Computed values

Pca2_1 ZrO2:Si (6.25% of cation sites) with the dopants placed in successive adjacent cation planes perpendicular to the polar phase's c axis, stress-free, Zr30Si2O64 cell by r2SCAN+rVV10 -> effective coordination number of silicon 4.7, d_mean(Si), bond length 1.736 Å, effective coordination number of zirconium 6.4, d_mean(Zr), bond length 2.132 Å, effective coordination number of oxygen 3.0, d_mean(O), bond length 2.083 Å
Si-alloyed polar Pca2₁ ZrO2 with Si on 3.12% of cation sites, stress-free, one quasi-random Zr31SiO64 cell by r2SCAN+rVV10 -> effective coordination number of silicon 4.9, d_mean(Si), bond length 1.790 Å, effective coordination number of zirconium 6.6, d_mean(Zr), bond length 2.139 Å, effective coordination number of oxygen 3.2, d_mean(O), bond length 2.117 Å